Computed values

| Compound | Space group | Case | experiment | Method | Remark | Result |
|---|---|---|---|---|---|---|
| SrRu₂BGe₂ | P4/mmm, no. 123 | K incorporated on the Sr sublattice (KSr), on 1 of 4 sublattice sites | - | r²SCAN+SOC | - | average DOS within approximately ±0.4 eV of the Fermi level 0.295 states/eV per atom |
| GdNbO4 | C2/c | - | - | DFT-PBEsol | - | highest spin magnetic moment among all atomic sites 6.874 μ_B |
| Fe₂Ni₇ | P6̄2m, no. 189 | neutral Fe vacancy (VFe), supercell of 27 atoms, under nickel-rich conditions | - | DFT-r2SCAN | - | energy of formation 1.17 eV |
| CdHg3Zn3Te7 | R3m | neutral Hg vacancy (site 3 of 3), 42-atom cell | - | DFT-r2SCAN | - | average nearest-neighbor outward relaxation at the defect site -0.295 Å; largest displacement magnitude among host-lattice atoms 0.332 Å |
| Cu2InGaO4 | Imm2 | P substituting for O (site 4 of 4), 1 in 16 | - | DFT-r2SCAN | - | calculated ε(lowest unoccupied) − ε(highest occupied) 0.000 eV |
| Fe₇Ni | I4/mmm, no. 139 | neutral Fe vacancy (VFe) (site 1 of 3), supercell size: 32 atoms | - | DFT-r2SCAN | - | average nearest-neighbor outward relaxation at the defect site -0.090 Å; largest displacement magnitude among host-lattice atoms 0.090 Å |
| CaCO₃(0 0 1) surface | P1̄, no. 2 | d_slab = 12.5 Å | CaCO3 (R-3c): surface energy = 0.23 J/m² (experimental) | DFT-r2SCAN | - | E_surf 0.42 J m-2 |
| ordered Mg₀.₄Cd₀.₆S₀.₆Se₀.₄(1 0 0) surface | Imm2, no. 44 | d_slab = 8.3 Å | - | SG4 | doubtful: it includes the strain energy of another functional's geometry | E_surf 0.41 J m-2 |
| orthorhombic Ti₃Sn(1 1 0) surface | - | d_slab = 15.0 Å | - | HSEsol | - | average DOS within approximately ±0.2 eV of the Fermi level 0.668 states/eV per atom |
| Sn2Se3 | Pnma | (001) surface, 7.1 Å film | - | DFT-HSE06 | - | calculated min. direct gap 1.430 eV |
| ordered Ta₀.₂₅Nb₀.₇₅Ru(1 1 0) surface | P4/mmm, no. 123 | d_slab = 6.4 Å | - | DFT-HSE06 | - | calculated electronic band gap 0.00 eV |
| CrPd₅Au₆ | Immm, no. 71 | - | - | PBEsol+DMFT | not the ground state | largest long-lived d-shell local moment in the paramagnetic state 4.461 μ_B; maximum instantaneous local moment of a d shell 4.526 μ_B |
| AuAsO4 | C2/c | - | - | PBEsol+D3(BJ) | doubtful: it includes the strain energy of another functional's geometry | E_f -0.64 eV atom⁻¹ |
| Y₄Ga₂O(1 0 0) surface | I4/mmm, no. 139 | d_slab = 4.5 Å | - | BEEF-vdW | doubtful: it includes the strain energy of another functional's geometry | E_surf 1.02 J m-2 |
| FrLuS2 | R-3m | - | - | DFT-PBEsol | - | mean atomic volume 27.4 A^3/atom |
| ordered Al₀.₇₅Ga₀.₂₅Sb₀.₇₅As₀.₂₅ | R3m, no. 160 | Hg incorporated on the Ga sublattice (HgGa), on 1 of 4 sublattice sites | - | optB88-vdW | doubtful: it includes the strain energy of another functional's geometry | substitutional energy 1.19 eV |
| V₇Fe₆(101̄1) surface | R3̄m, no. 166 | d_slab = 11.9 Å | - | DFT-PBEsol | doubtful | average DOS within approximately ±0.2 eV of the Fermi level 1.402 states/eV per atom; near-EF spin polarization -3.90 %; highest spin magnetic moment among all atomic sites 2.530 μ_B |
| MnFe2Co | - | (11-20) film, about 7 Å thick, with Ni for the outermost Mn | - | DFT-PBEsol | doubtful | work function 4.38 eV |
| Sr₂Ir(1 1 0) surface | Fm3̄m, no. 225 | d_slab = 7.6 Å | - | DFT-PBEsol | - | E_surf 0.71 J m-2 |
| W5As4 | I4/m | (110) surface, 20.3 Å film | - | DFT-HSE06 | - | average DOS within approximately ±0.2 eV of the Fermi level 0.313 states/eV per atom |
| LaAu2In | P63/mmc | (11-20) surface, 12.0 Å film | - | MACE-MPA-0 (machine-learned potential) | - | E_surf 0.77 J m-2 |
| PdPtSb₂ | P3̄m1, no. 164 | Si incorporated on the Sb sublattice (SiSb), on 1 of 18 sublattice sites | - | DFT-PBEsol | - | substitutional energy -0.39 eV |
| UCo(1 1 0) surface | I2₁3, no. 199 | d_slab = 8.8 Å | - | SOGGA | - | net magnetization 0.22 Bohr magnetons per atom |
| TlCdZrF₇ | Cmcm, no. 63 | neutral Tl-on-Zr antisite (TlZr), supercell size: 40 atoms | - | DFT-HSE06 | - | calculated largest energy gap near the Fermi level 3.930 eV; calculated ε(lowest unoccupied) − ε(highest occupied) 0.392 eV; total spin moment ms of the cell 1 μ_B; highest spin magnetic moment among all atomic sites 0.231 μ_B |
| Ta₂Nb₅ | I4/mmm, no. 139 | neutral Ta vacancy (VTa), supercell size: 35 atoms | - | DFT-HSE06 | - | average DOS within approximately ±0.4 eV of the Fermi level 1.112 states/eV per atom |
| CoNi₂ | - | thin film exposing the (0001) face, approximately 12 Å thick, {111} in cubic notation, with platinum replacing the outermost nickel | - | MVS | - | work function 4.92 eV |
| Au₃Cu₂Zn₃(101̄0) surface | P6̄2m, no. 189 | d_slab = 6.0 Å | - | DFT-PBEsol | doubtful | average DOS within approximately ±0.2 eV of the Fermi level 0.392 states/eV per atom |
| TiVAl₂ | P4/mmm, no. 123 | Nb incorporated on the Ti sublattice (Nb_Ti), on 1 of 9 sublattice sites | - | HSE12s | - | average DOS within approximately ±0.4 eV of the Fermi level 0.445 states/eV per atom |
| Y₆In₂C | Fm3̄m, no. 225 | - | - | optB88-vdW | doubtful: it includes the strain energy of another functional's geometry | E_f -0.50 eV atom⁻¹ |
| Ca₂Au₆Sb(101̄0) surface | P3̄m1, no. 164 | d_slab = 11.0 Å | - | DFT-PBEsol | - | average DOS within approximately ±0.2 eV of the Fermi level 0.344 states/eV per atom |
| ErSeO₃Cl(0 1 0) surface | Pnma, no. 62 | d_slab = 6.9 Å | - | DFT-PBEsol | - | mean nearest-neighbour (NN) spacing 1.952 Å; film thickness t from the outermost nuclear positions 5.987 Å; shortest interatomic contact 1.697 Å |
| bandylite (H₄CuBO₄Cl) | - | Ge incorporated on the B sublattice (GeB), on 1 of 4 sublattice sites | - | DFT-r2SCAN | - | unit-cell parameter a 6.316 Å; c 5.619 Å; mean dopant-site bond length (CN = 4) 1.751 Å; ΔV_atom/V_atom 5.151 % |